Computed values

[DFT (r2SCAN)] Li4Pa3HfSe8 (R-3m): average volume per atom = 22.6 Å³/atom